DFT results

With rVV10, we obtain for Mg4Te2I3Br (space group Cm) an average volume per atom of 31 Å³/atom.